Simulation summary

At the HSE06 level, Ta₃Cr₈Ga in No. 156 shows a computed band gap of 0.00 eV.
At the r2SCAN shifted to the HSE06 gap level, Hf₂WO₄(PO₄)₂ in No. 60 shows an onset of direct absorption at 1 per μm of 5.56 eV, a computed onset above band gap of 0.10 eV, an onset of direct absorption at 10 per μm of 6.04 eV, a direct absorption at 589 nm of 0.00 per μm and an efficiency of an ideal solar cell 0.5 μm thick by direct absorption of 0.0 %.